Simulation summary

compound; system; theory; remark; ⟨ECoN⟩ of Sm; mean Sm–ligand bond length [angstrom]; average Bader charge on the samarium atoms [e]; Sm–Sm NN distance [angstrom]; minimum distance between Sm and the oxygen vacancy [angstrom]; mean change of the bond vectors well away from the dopants [angstrom]
freestanding (100)-oriented ZrO2 thin film 6 cation layers thick, cut from the ferroelectric orthorhombic Pca2_1 phase; polar axis: c, supercell: 1×2 (51 Å²), surfaces: bare, defects per supercell: 2 Sm_Zr + 1 V_O, dopant position: second cation layer; r2SCAN+rVV10; not checked against measurements; 6.15; 2.308; 2.10; 3.66; 1.94; 0.03